| crystal | space group | functional | result |
|---|---|---|---|
| ZrMnPt₆ intermetallic | Fm-3m, no. 225 | DFT-r2SCAN | volume magnetization μ0M 0.00 T; magnitude of the spin polarisation P at the Fermi energy 0.00 % |
| NaTc3As2 | C2/m | DFT-r2SCAN | mean atomic volume 18.1 Å3/atom |
| CuSi₂P₃ | Cc, no. 9 | DFT-r2SCAN | magnetic moment 0.00 μB per atom |
| silver cadmium indium selenide AgCd₂InSe₄ | I-42m, no. 121 | DFT-r2SCAN | computed energy band gap 0.67 eV |